Computed values

Compound; Space group; System; Functional; Remark; top zone-centre optical mode [cm⁻¹]
Li2InAl; Fm-3m; on the lattice of Li2AgAl; DFT (PBEsol); without LO-TO splitting; 416